First-principles data

At the GGA-PBEsol level, Th2AlH4 (I4/mcm, #140) shows a density of electronic states g(E) within roughly 0.4 eV on either side of the Fermi level of 0.300 states/eV per atom.
According to r2SCAN+rVV10, a Zn-on-Cu substitution in L10 NiCu (1 in 16) (remark: doubtful) has a density of electronic states g(E) within roughly 0.4 eV on either side of the Fermi level of 1.013 states/eV per atom.
According to r2SCAN meta-GGA, a Zn-on-Ru substitution in RuCoAl2 (Fm-3m, #225) (1 in 8) has a density of electronic states g(E) within roughly 0.4 eV on either side of the Fermi level of 0.309 states/eV per atom.
According to rev-vdW-DF2, a Cl-on-S substitution (next to 3 W) in TaWS2Se2 (P3m1, #156) (1 in 8) has a density of electronic states g(E) within roughly 0.4 eV on either side of the Fermi level of 0.411 states/eV per atom.
According to PBE+D3, a Bi-on-Te substitution in ordered SnS0.5SeTe0.5 (P3m1, #156) (under -1% of biaxial strain in the (0001) plane (on the ordered crystal's own axes), 1 in 4) has a density of electronic states g(E) within roughly 0.4 eV on either side of the Fermi level of 0.311 states/eV per atom.
At the r2SCAN+rVV10 level, Sn2S2SeTe (P3m1) shows a density of electronic states g(E) within roughly 0.4 eV on either side of the Fermi level of 0.215 states/eV per atom.
At the GGA-PBEsol level, the neutral Mg vacancy (site 5 of 7) in Mg14ZnAl (Amm2, #38) (32-atom cell) shows a density of electronic states g(E) within roughly 0.4 eV on either side of the Fermi level of 0.404 states/eV per atom.
According to vdW-DF-cx, YAuCu4 (F-43m, #216) has a density of electronic states g(E) within roughly 0.4 eV on either side of the Fermi level of 0.485 states/eV per atom.
According to GFN1-xTB (tight binding), TiWMoReS8 (Pmm2, #25) (remark: doubtful: it relaxed to a cell whose proportions differ from the given one's by over 8%) has a density of electronic states g(E) within roughly 0.4 eV on either side of the Fermi level of 0.282 states/eV per atom, an isotropic shear modulus μ (Hill approximation) of 23.47 GPa, a polycrystalline Young's modulus (Hill) of 61.45 GPa and a maximum zone-centre phonon frequency ω_max of the modelled cell of 429.4 cm^-1.
According to GGA-PBEsol, rock-salt TiC (Fm-3m, #225) has a density of electronic states g(E) within roughly 0.4 eV on either side of the Fermi level of 0.159 states/eV per atom, an isotropic shear modulus μ (Hill approximation) of 191.2 GPa, a polycrystalline Young's modulus (Hill) of 463.5 GPa, a stiffness matrix element C11 of 554.4 GPa, a stiffness matrix element C12 of 125.5 GPa and a stiffness matrix element C44 of 177.1 GPa. Experimentally, it has a shear modulus of 182 GPa (cubic, 293 K, polycrystal average from single-crystal data), a Young's modulus of 470 GPa (fcc), a C11 of 512 GPa (single crystal), a C12 of 113 GPa (cubic, single crystal, 298 K) and a C44 of 175 GPa (NaCl structure).
At the DFT-LDA level, Sc substituting for Hf (site 2 of 2) in Hf3Zr2C5 (C2/m) (1 in 9) shows a density of electronic states g(E) within roughly 0.4 eV on either side of the Fermi level of 0.172 states/eV per atom.
At the GGA-PBE level, a Cd-on-Al substitution (next to 10 Al and 2 Ni) in NiAl3 (Cmmm, #65) (1 in 24) shows a density of electronic states g(E) within roughly 0.4 eV on either side of the Fermi level of 0.433 states/eV per atom.
According to DFT-LDA, In substituting for Al in W3AlC2 (P63/mmc) (25% In) has a density of electronic states g(E) within roughly 0.4 eV on either side of the Fermi level of 0.604 states/eV per atom.
At the AM05 level, Hf4CN3 (C2/m, #12) shows a density of electronic states g(E) within roughly 0.4 eV on either side of the Fermi level of 0.261 states/eV per atom.
According to DFT-LDA, Zr2Si (I4/mcm, #140) has a density of electronic states g(E) within roughly 0.4 eV on either side of the Fermi level of 0.578 states/eV per atom.
According to GGA-PBE, Ru4Rh (P6_3/mmc, #194) has a density of electronic states g(E) within roughly 0.4 eV on either side of the Fermi level of 0.981 states/eV per atom.
At the GGA-PBEsol level, a Nb-on-Ti substitution in Heusler TiFe2Sn (25% Nb) shows a density of electronic states g(E) within roughly 0.4 eV on either side of the Fermi level of 0.521 states/eV per atom, a spin polarisation in the vicinity of the Fermi level of 26.30 % and a maximum site-projected spin moment of 0.171 Bohr magnetons.
At the GGA-PBEsol level, a nanosheet of SnPtSe4 (remark: doubtful: the average over energy may be far from the value at the Fermi level itself, and can even change the other way) shows a density of electronic states g(E) within roughly 0.4 eV on either side of the Fermi level of 0.043 states/eV per atom.
According to GGA-PBE, a W-on-Nb substitution in ScNbSi4 (I4/mmm, #139) (1 in 4) has a density of electronic states g(E) within roughly 0.4 eV on either side of the Fermi level of 0.545 states/eV per atom.
According to DFT-LDA, TaSiC2 (P-4m2, #115) has a density of electronic states g(E) within roughly 0.4 eV on either side of the Fermi level of 0.519 states/eV per atom.
According to GGA-PBEsol, an Ag-on-Au substitution (site 2 of 3) in Pt6Au5Zn (P-6m2, #187) (6.67% Ag) has a density of electronic states g(E) within roughly 0.4 eV on either side of the Fermi level of 0.525 states/eV per atom.
According to GGA-PBE, the neutral Ge vacancy (site 2 of 3) in ordered Si0.5Ge0.375Sn0.125 (P3m1, #156) (32-atom cell) has a density of electronic states g(E) within roughly 0.4 eV on either side of the Fermi level of 0.148 states/eV per atom.
At the revTPSS level, a Sb-on-Te substitution in MoReS3Te (P3m1, #156) (1 in 4) shows a density of electronic states g(E) within roughly 0.4 eV on either side of the Fermi level of 0.274 states/eV per atom.
At the r2SCAN+D3(BJ)-ATM level, ordered Hf0.25Ti0.75Si0.75Ge0.25 (Pm, #6) shows a density of electronic states g(E) within roughly 0.4 eV on either side of the Fermi level of 0.359 states/eV per atom.